Calculated properties

formula & functional & work of separation [J/m²] & shortest distance across [Å] & interface dipole [eV] \\
\hline
PbSb$_{2}$O$_{6}$(10-11)/Ta$_{3}$N$_{5}$(001) interface & r2SCAN+rVV10 & 2.09 & 2.01 & 0.668 \\
F-43m GaN(100) on Pa-3 RuTe2(100) & r2SCAN+rVV10 & 2.44 & 2.12 & 2.12 \\
P42/mnm MnO2(100) on P42/nmc HfO2(100) & r2SCAN+rVV10 & 1.67 & 1.77 & 1.85 \\
BaF$_{2}$(111)/ZnTe(111)B interface, lattice match 2 & r2SCAN+rVV10 & 0.471 & 1.89 & -1.37 \\